First-principles data

the reaction HfCp2Cl2* + SiI3* → HfCp2Cl* + SiClI3* on Si-terminated HfSi(210) (axes b < c < a) | harmonic transition-state theory on r2SCAN+rVV10//rev-vdW-DF2 (remark: the same calculation in rev-vdW-DF2 missed its lab check on barriers; an adsorbate has partly split; only an estimate, as no saddle converged) | log10 of the forward rate constant in s⁻¹ (200 °C, per site at unit coverages): -5.5 | log10 of the forward rate constant in s⁻¹ (300 °C, per site at unit coverages): -2.3 | log10 of the forward rate constant in s⁻¹ (400 °C, per site at unit coverages): 0.0
clean β-Si3N4(0001) surface, band of the rock of CH3 bonded to Si (the 2nd highest in wavenumber of 3 such; 3 modes per cell) at the reacting site after the step SiMe3(NMe2) → SiMe3* + NMe2*, A_cell = 1.5 nm² | rev-vdW-DF2 (remark: such values missed their lab check in r2SCAN+rVV10; the product may have lower forms) | harmonic wavenumber (intensity-weighted mean): 806 cm-1
W on Ga's site near the interface of amorphous Al2O3 on β-Ga2O3(-201), β-Ga2O3, 0.3 Å from interface 1 | TASK (remark: one site in one model) | transition level above valence band of β-Ga2O3 (+3/+2): 2.01 eV | transition level above valence band of β-Ga2O3 (+2/+1): 3.02 eV
Ru(Me-amd)2(CO)2 adsorbed on Ru(0001) precovered with 23.9 B per nm², 1.59 nm² cell, Me-amd: N,N'-dimethylacetamidinate | rev-vdW-DF2 (remark: the surface itself rearranges; the search may have missed a lower arrangement of the layer) | longest Ru-C bond length within the adsorbate: 1.97 Å | longest C-O bond length within the adsorbate: 1.35 Å
gaseous ScCp2(SH), name: bis(cyclopentadienyl)(sulfanyl)scandium | binary-encounter-Bethe (BEB) theory on Hartree-Fock orbitals with an ωB97M-V threshold (remark: not checked against measurements) | total electron-impact ionization cross section at 10 eV: 0.832 Å² | total electron-impact ionization cross section at 12 eV: 3.00 Å² | total electron-impact ionization cross section at 15 eV: 6.04 Å² | total electron-impact ionization cross section at 20 eV: 12.0 Å² | total electron-impact ionization cross section at 30 eV: 20.6 Å² | total electron-impact ionization cross section at 50 eV: 27.4 Å²
the reaction Ir(MeCp)(cod)* → Ir(cyclo[CCH2CH2CHCHCH2CH2CH])(MeCp)* + H* on Ir(211) precovered with 7.7 O per nm², 1.82 nm² cell, cod: 1,5-cyclooctadiene | harmonic transition-state theory on optB88-vdW//rev-vdW-DF2 (remark: the same calculation in rev-vdW-DF2 missed its lab check on clean surfaces' barriers; may be too fast, as any rise to the separated fragments isn't counted) | log10 of the reaction probability per collision from the gas (300 °C, if the layer doesn't block it): -7.0
α-Al2O3 (R-3c), interstitial N, net spin 0 μB at charge +3 and 1 μB at charge +2 | DD-r2SCAN (remark: the same atoms are lower as another defect; such values missed their lab check) | vertical emission energy if radiative (electron capture at charge +3): 1.61 eV | vertical photoionization energy (hole release from charge +3): 8.54 eV
hafnium interstitial in amorphous TiB2, initially placed in the largest voids and relaxed, averaged over sites | RPBE on r2SCAN geometries (remark: not checked against measurements; a learned potential made the glass; the glass settled further at some sites) | solution energy (against bulk Hf): -1.00 eV
beta-Ga2O3 (C2/m), (Zn_Ga + Va_O) complex, global-minimum configuration found for each charge state | HSE06 (remark: not checked against measurements) | relaxation volume (charge +1, Fermi level at the valence band top): 4.3 Å³ | relaxation volume (charge +1, Fermi level at the conduction band bottom): 11.8 Å³ | slope of the formation energy with tensile biaxial strain in the (001) plane (charge +1, Fermi level at the valence band top): -58 meV/% | slope of the formation energy with tensile strain under uniaxial stress along [100] (charge +1, Fermi level at the valence band top): 28 meV/%
a-GaZnO (Ga:Zn = 1:5), Zn atom (bonded to 4 O; 3.08 Å from the defect) at an O vacancy holding one H (charge +1; as H on metal; the missing O was bonded to 4 Zn; nearest metals Zn at 1.9 Å, Zn at 2.0 Å, Zn at 2.0 Å, Zn at 2.4 Å and Zn at 3.1 Å) | HSE06 on r2SCAN geometries (remark: such values missed their lab check; a learned potential made the glass) | quadrupole coupling C_Q of ⁶⁷Zn: -18.6 MHz
O vacancy near an interface of the HfO2/SiO2/Si(001) stack, 0.4 Å into the amorphous SiO2 from interface 3, the second interface of SiO2 with HfO2, at a site bonded to 2 Hf + 1 Si, Fermi level at the VBM of Si, against O2 molecules | HSE06 (remark: one site in one model; not checked against measurements) | formation energy (charge +1): 6.89 eV | formation energy (charge 0): 5.46 eV
(001) face of bare monoclinic WO3, ordered monolayer of the phosphonic acid C6H6F9O3P (R-PO(OH)2 → RPO3H* + H*, R = 1H,1H,2H,2H-perfluorohexyl, H* on a surface anion), molecular coverage 1.84 nm⁻², 1 per periodic cell | rev-vdW-DF2 (remark: not checked against measurements; protons moved, so the layer isn't quite the equation's product) | reaction energy per molecule (from the uncoated surface and the gas, negative if favourable): -2.47 eV | reaction energy per area (from the uncoated surface and the gas, negative if favourable): -4.6 eV/nm²
SrF2(111), reaction Sr* + PEt3(g) → Sr(PEt3)* at a top Sr atom (originally bonded to 7 F), A = 1.29 nm² per surface cell | rev-vdW-DF2//r2SCAN+rVV10 (remark: not checked against measurements) | reaction energy of the ligand's uptake: -0.64 eV
amorphous Si28B24N54C8H10 cell representing SiBCN with 8 at.% H, reaction B-C + CH3OH → B-OCH3 + H-C of one molecule with one B-C bond, at one 1.6 Å bond picked as typical, with the attacked B bonded to 2 N and 1 C, and the leaving C to 2 B and 2 Si at angles of 92°, 118° and 121° to the bond, with the molecule beside it, before it reacts | r2SCAN+rVV10 (remark: the glass is a bond-switching model; other bonds change too) | distance from the attacked B to the leaving C: 1.60 Å | distance from the attacked B to the molecule's O: 5.91 Å | distance from the molecule's O to the transferred H: 0.97 Å | distance from the leaving C to the transferred H: 5.42 Å
wurtzite GaN with 33.3% Nd on the cation sublattice, σ = 0, single SQS configuration, Ga32Nd16N48 | r2SCAN (remark: the same calculation in r2SCAN+rVV10 missed its lab check) | optical permittivity perpendicular to c: 6.61 | optical permittivity along c: 6.58
silicon dangling bond with three carbon back bonds near the interface between SiO2 and the polar surfaces of 4H-SiC, 0.8 Å into the 4H-SiC from interface 1, the Si face, (0001), of 4H-SiC against SiO2, total charge 0, reaction: Si-H → bare Si + H on a nearby anion | RPBE (remark: one path at one site in one model; the end is hardly a minimum; the same calculation in HSE06 missed its lab check) | reverse barrier: 0.01 eV | reaction energy (final less initial state): 2.81 eV
GaAs (F-43m), As-site Bi in the core of the 90° As-core Shockley partial, Burgers vector 1/6⟨112⟩, line along ⟨110⟩, glide plane (111), core structure: glide set, with the double-period reconstruction, one defect per 16.0 Å of line | r2SCAN (remark: this method missed its lab check in Si) | binding energy to the dislocation (positive if they attract, Fermi level 0.2 eV above the valence band): 0.54 eV | binding energy to the dislocation (positive if they attract, Fermi level 0.82 eV above the valence band): 1.04 eV
Cu (Fm-3m), cleavage along a (100) plane doped with As at Cu sites, As coverage 3.92 atoms nm⁻² or 1 per 4 primitive 1×1 cells, no net cell charge, cleavage through a 1.79 Å interlayer gap | r2SCAN | rigid separation energy (at a rigid opening of 2.2 Å): 2.521 J/m² | rigid separation energy (rigidly separated, far apart): 2.800 J/m²
α-MoO3(010) (initially bare) at a coverage of 10.8 HCl/nm², A = 1.29 nm² per surface cell | r2SCAN+rVV10 (remark: a rebuilt layer, which a real surface needn't reach; the slab may be too thin) | number of broken back bonds in the cell: 9
SiO2 film on Si3N4, N atom (bonded to 3 Si at 1.71 to 2.06 Å; 3.2 Å from the defect's centre; 3.2 Å into the amorphous Si3N4 from the interface) at an O vacancy (charge -1; spin moment 1 μB; 0.3 Å into the amorphous Si3N4 from the interface) in a stack | PBEsol ΔSCF on HSE06 geometries (remark: atoms' shifts narrowly missed their lab check; one small model of the interface; the mean of any spin-split line; the carrier is trapped on other atoms nearby) | core-level N 1s binding-energy shift (relative to the mean line inside the amorphous Si3N4 without the defect): -1.03 eV
GeO2 (amorphous), one triplet O2 molecule, at one cell's bottleneck, in a ring of 7 Ge and 7 O atoms, centred 2.24 Å from the nearest atom of the undisturbed glass, closest contact O to O 2.53 Å | r2SCAN+rVV10 (remark: a learned potential made the glass; the search can miss sites where the gas takes an electron or reacts) | length of the hop over the barrier: 6.3 Å | largest net move of an atom of the glass in the hop over the barrier: 0.5 Å | barrier of that single hop from its shallower side (at coarser settings): 0.52 eV | barrier of that single hop from its deeper side (at coarser settings): 0.58 eV
pristine Al(111) slab, band of the rock of CH3 bonded to Si (the highest in wavenumber of 3 such; 3 modes per cell) at the reacting site after the step SiMe3(NMe2) → SiMe3* + NMe2*, A_cell = 1.1 nm² | rev-vdW-DF2 (remark: not checked against measurements; the product may have lower forms) | infrared intensity (per cell, field normal to the surface): 61 km/mol
amorphous In-Ga-Zn oxide (In:Ga:Zn = 5:1:3), In atom (bonded to 4 O; to 5 O without the defect; 2.51 Å from the defect) at an O vacancy (charge +2; the missing O was bonded to 3 In and 1 Zn; nearest metals Zn at 2.2 Å, In at 2.4 Å, In at 2.5 Å, In at 2.6 Å and In at 3.0 Å) | r2SCAN (remark: such values missed their lab check, which had only other elements; a learned potential made the glass) | quadrupole coupling C_Q of ¹¹⁵In: -294 MHz | field-gradient asymmetry η: 0.25
dried amorphous SiO2, with strained, exposed Si and 1.4 free OH per nm², reaction O-H* + Si2Cl6 → O-Si(SiCl3)Cl2* + HCl (first ligand exchange; SiCl3 = trichlorosilyl), lateral cell size 1.45 nm² | rev-vdW-DF2//r2SCAN+rVV10 (remark: r2SCAN+rVV10 missed its lab check on barriers; may bind too strongly, as part of the slab is held; one patch of a glass that a learned potential made) | activation barrier (from the adsorbed state): 0.89 eV